Computed values

1. a Ge vacancy near the interface of SiO2 on Si0.5Ge0.5(001) strained to Si, 9.0 Å into the Si0.5Ge0.5 from interface 2, at a site bonded to 2 Ge + 2 Si, Fermi level at the VBM of Si0.5Ge0.5, against Ge: r2SCAN (remark: one site in one model; a nearby site is lower; a lower state of another sort isn't counted; not converged with the cell's size; not checked against measurements) formation energy (charge -2) 3.46 eV
2. wurtzite GaN, Mn–H complex (Mn_Ga–H_i), charge +1, spin 2, about Cs symmetry, nucleus: Mn with 4 N at 1.89 to 2.43 Å, 1 H at 1.94 Å and 2 Ga at 2.72 Å, part of the defect and with the most spin: DD-PBE0 on HSE06 geometries net spin on the atom (in its Voronoi cell) 3.637 electrons
3. the reaction Rh(Me-amd)(CO)2* → Rh(Me-amd)(CO)* + CO* on Rh(111) precovered with 10.2 H per nm², 1.57 nm² cell, Me-amd: N,N'-dimethylacetamidinate: harmonic transition-state theory on RPBE//rev-vdW-DF2 (remark: a ligand is bound by another atom than usual; may be too fast, as any rise to the separated fragments isn't counted) log10 of the forward rate constant in s⁻¹ (200 °C) 11.5, log10 of the forward rate constant in s⁻¹ (300 °C) 11.7, log10 of the forward rate constant in s⁻¹ (400 °C) 11.9
4. β-Ga2O3, Be replacing Ga (BeGa), 4-coordinate Ga site, mean Ga–O bond length 1.84 Å, spin-only moments 1 μB (charge 0) and 0 μB (charge -1): r2SCAN (remark: such values missed their lab check) effective phonon energy (charge 0, along the 0/-1 configuration coordinate) 30 meV, relaxation energy (charge -1, from the geometry of charge 0) 1.18 eV, Huang Rhys factor (charge -1, from the geometry of charge 0) 24, effective phonon energy (charge -1, along the 0/-1 configuration coordinate) 43 meV, emission width at 0 K (electron capture at charge 0) 0.61 eV
5. TaP (space group I41md), free-standing (001) slab, 0.57 nm thick,, asymmetric slab of 4 atomic layers, ordered O adlayer (9 atoms/nm²) on the Ta-terminated top surface, 300 K, transport along the higher-conductivity in-plane <100> direction: PBEsol + non-self-consistent spin-orbit coupling on rescaled r2SCAN geometries (remark: not checked against measurements) ballistic conductance per width (Fermi level shifted by -0.2 eV) 3.38 G₀/nm, ballistic conductance per width (Fermi level shifted by -0.1 eV) 3.87 G₀/nm, ballistic conductance per width (Fermi level shifted by +0.1 eV) 4.19 G₀/nm, ballistic conductance per width (Fermi level shifted by +0.2 eV) 4.17 G₀/nm
6. amorphous In-Ga oxide (In:Ga = 1:2), O atom (bonded to 1 In and 2 Ga; 3.69 Å from the defect) at an O vacancy (charge 0; the missing O was bonded to 3 Ga; nearest metals Ga at 1.6 Å, Ga at 1.7 Å, Ga at 2.3 Å, Ga at 2.9 Å and Ga at 3.1 Å): HSE06 on r2SCAN geometries (remark: such values missed their lab check; a learned potential made the glass; the sign means little, as η is near 1) quadrupole coupling C_Q of ¹⁷O 4.84 MHz
7. wet-etch cleavage of the Sn–O linkage of Sn(OH)3–OGa(OH)2(H2O) by HF2⁻ in water, a cluster model of an oxide of In, Ga, Zn or Sn such as IGZO or ITO, 3 added explicit waters, c(etchant) = 1 mol/L, via initial addition of the new group to the metal: r2SCAN-D4/SMD//B3LYP-D4 (remark: this method missed its lab check; the metal has fewer neighbors than in many solids, so may react far more easily than its film; the metal may hold too few waters; ωB97M-V's barriers on metals are below measured ones; forms with a further bridge, which can be much lower, were left out) Gibbs energy barrier at 25 °C (largest rise from the reactants or any minimum reached first) 38.7 kJ/mol, log10 of the Eyring rate per bond in s⁻¹ (25 °C, 1 mol/L of etchant) 6.0
8. H out-diffusion at the Si/Ti-terminated C54-TiSi2(131) surface, a < b < c convention, 1.4 H nm⁻², emergence from the most stable subsurface site at depth ≤ 2.15 Å to the most stable surface site: RPBE on rescaled rev-vdW-DF2 geometries (remark: not checked against measurements) overall barrier (without zero-point energy) 0.18 eV
9. gaseous CoCl(thf), name: chloro(tetrahydrofuran)cobalt: ωB97M-V//ωB97X-D3(BJ) (remark: not checked against measurements) adiabatic ionization energy 6.96 eV
10. a 4-layer stack of BN in Ab Bc Ab Bc stacking, sites lettered from the bottom, anions in capitals: optB86b-vdW (remark: not checked against measurements; this method probably binds layers somewhat too strongly) interlayer binding energy (per interface) 25.34 meV/Å²
11. addition OsO4(g) + N2H4(g) → OsO3(NH2NH)(OH)(g): PBE0-D3(BJ)//ωB97X-D3(BJ) (remark: not checked against measurements; part of the path wasn't followed, so the barrier may be higher) activation enthalpy at 298 K (from separated reactants, singlet path) 85.6 kJ/mol
12. anatase TiO2, Y–H complex (Y_Ti–H_i), charge 0, C1 but nearly Cs symmetry, local vibrational mode: the highest of 2, mainly a stretch of O-H: PBEsol at r2SCAN's lattice harmonic wavenumber 3470 cm-1
13. amorphous InGaZnO4 with 6.9 OH/nm², band of the O-H stretch of OH bonded to two Zn (one mode per cell) at the reacting site before the step O-H* + MoO2Cl2 → O-MoO2Cl* + HCl, slab model with a cell area of 1.2 nm²: PBEsol (remark: not checked against measurements; one small patch, and a learned potential made the glass; rough, from few k-points) infrared intensity (per cell, summed over both in-plane directions) 89 km/mol
14. bare (0001) surface of α-Al2O3, C atom (bonded to 2 H, N and C; 3.3 Å above the adsorbate-free surface's top heavy atom; one of 2 alike) of intact adsorbed Ta(NtBu)(NEt2)3, 0.73 nm⁻² coverage: r2SCAN ΔSCF on r2SCAN+rVV10 geometries (remark: not checked against measurements; partly dissociated, with a bond stretched by over 18%) core-level C 1s binding-energy shift (relative to C bonded to 2 H, N and C in gaseous Ta(NtBu)(NEt2)3, a mean over 6 such atoms) -0.08 eV, initial-state part of the C 1s shift (relative to C bonded to 2 H, N and C in gaseous Ta(NtBu)(NEt2)3, a mean over 6 such atoms) 0.81 eV, final-state (screening) part of the C 1s shift (relative to C bonded to 2 H, N and C in gaseous Ta(NtBu)(NEt2)3, a mean over 6 such atoms) -0.89 eV
15. vapor-phase ligand metathesis of Nb(CH3)2Cl3 with Al(CH3)3 giving Nb(CH3)3Cl2 and Al(CH3)2Cl: ωB97X-D3(BJ) reaction entropy at 298 K and 1 bar 4.8 J/(mol K), zero-point contribution to the reaction enthalpy -0.6 kJ/mol
16. O vacancy near the interface of SiO2 on the (0001) and (000-1) faces of 4H-SiC, 5.2 Å into the amorphous SiO2 from interface 1, the Si face, (0001), of 4H-SiC against SiO2, total charge 0, reaction: Si-Si + a free H atom → Si• + H-Si, or a bridge of H: r2SCAN (remark: one path at one site in one model; more than one step, with one saddle converged; not checked against measurements) energy of the transition state relative to the neutral site alone and a free H atom -0.04 eV